First-principles data

SiCl2 on a clean silicon (100) surface, p(2×2) reconstruction with asymmetric (buckled) dimers, molecular adsorption, coverage 0.85 nm⁻² by HSE06-D3//r2SCAN+rVV10 (remark: the same calculation in r2SCAN+rVV10 missed its lab check; at best metastable, as a reacted form is lower in r2SCAN+rVV10) → adsorption energy (negative if bound) -2.69 eV
Zr2PdH2 (I4/mmm), r2SCAN structure by r2SCAN + SOC → product ρλ of resistivity and mean free path (constant mean free path, along a) 9.32 ×10⁻¹⁶ Ω m², product ρλ of resistivity and mean free path (constant mean free path, along c) 9.47 ×10⁻¹⁶ Ω m², product ρλ of resistivity and mean free path (constant mean free path, from the conductivity's mean over directions) 9.37 ×10⁻¹⁶ Ω m²
perovskite-phase CaTiO3, (110) film clamped to the lattice of SrRuO3, space group Pna21, pseudocubic axes a ≤ b, single domain at 0 K and fixed strain by r2SCAN+rVV10 with PBEsol's Born charges and ε∞ (remark: this method missed its lab check; the cell is polar, so this may be a frozen ferroelectric's response; r2SCAN+rVV10 overestimates undoped CaTiO3's permittivity) → permittivity between fields of ±1 MV/cm (normal to the film) 165, polarization induced by 1 MV/cm (normal to the film) 14.51 μC/cm², energy density stored at 1 MV/cm (normal to the film) 6.77 J/cm³
slab of Si0.5Ge0.5(100)-(2×1) with one Cl at each end of every surface dimer, one impact of a neutral 25 eV Ar atom, incident along the normal, on a line that passes 0.53 Å from Cl 2.0 Å above the top and 1.22 Å from Ge at the top, slab at 0 K by PBEsol on r2SCAN geometries (remark: not checked against measurements; one trajectory, not a mean) → lasting energy change (of the relaxed slab and whatever left it, at rest, over the untouched slab and the free projectile) 3.81 eV